free-standing ZrO2 slab (parent phase: polar orthorhombic Pca21, orientation: (110), cation layers: 8), polarization axis c, lattice free to relax in plane, areas based on the as-cleaved geometry, adsorbate-free
functional: one-shot HSE06 on r2SCAN+rVV10 orbitals and geometries
remark: this method missed its lab check; the k-mesh can miss a band edge
ionisation energy (from the bulk band edge, mean of both faces): 6.92 eV

free-standing HfO2 slab (parent phase: polar orthorhombic Pca21, orientation: (100), cation layers: 6), c as the polar axis, uptake of 1 NH3 per surface in a 25 Å² cell
functional: r2SCAN+rVV10
remark: the same calculation in HSE06 missed its lab check; sensitive to the arrangement of H; the k-mesh can miss a band edge
ionisation energy (from the bulk band edge, face with the higher vacuum level): 6.74 eV
ionisation energy (from the bulk band edge, face with the lower vacuum level): 5.52 eV

a free-standing (111) film of 5 cation layers cut from polar orthorhombic (Pca21) Hf0.5Zr0.5O2, polar axis c, Hf and Zr in alternate planes, with 1 × (O replaced by 2 Cl) on each face per 45 Å² cell
functional: r2SCAN+rVV10
remark: the same calculation in HSE06 missed its lab check; it may have no barrier to the lower form; only metastable; the k-mesh can miss a band edge
ionisation energy (from the bulk band edge, polarization's positive face): 6.80 eV
ionisation energy (from the bulk band edge, polarization's negative face): 9.00 eV